At the ωB97X-D3(BJ) level, the product complex of the gas-phase protolysis Hf(N(CH3)2)3Cp + HCOOH → Hf(N(CH3)2)2(HCOO)Cp + HN(CH3)2 (multiplicity = 1) shows a H–N distance (bond formed in the reaction) of 1.02 angstrom and a Mayer bond order of the H–N bond formed in the reaction of 0.92.
At the ωB97X-D3(BJ) level, the product complex of the gas-phase reaction Mo(N(CH3)2)4 + C6H5OH → Mo(OC6H5)(N(CH3)2)3 + HN(CH3)2 (singlet; second reactant: a molecular model of a phenolic hydroxyl; surface modeled: an oxidised carbon mask, or a resist) shows a H–N distance (bond formed in the reaction) of 1.02 angstrom and a Mayer bond order of the H–N bond formed in the reaction of 0.93.
According to ωB97X-D3(BJ), the transition state of the gas-phase addition Mo((CH3)3CN)2(N(CH3)2)2 + N2H4 → Mo((CH3)3CNH)((CH3)3CN)(N(CH3)2)2(NH2NH) (singlet path) has a length of the breaking H–N bond of 1.32 angstrom, a MBO(H–N) for the breaking bond of 0.41, a Mo···N separation in the nascent bond of 2.30 angstrom, a Mayer bond order of the incipient Mo···N bond of 0.67, a H···N separation in the nascent bond of 1.26 angstrom and a Mayer bond order of the incipient H···N bond of 0.45.
According to ωB97X-D3(BJ), the product complex of the gas-phase protolysis Mo((CH3)3CN)2(N(CH3)2)2 + HCOOH → Mo((CH3)3CN)2(N(CH3)2)(HCOO) + HN(CH3)2 (multiplicity = 1) has a H–N distance (bond formed in the reaction) of 1.03 angstrom and a Mayer bond order of the H–N bond formed in the reaction of 0.90.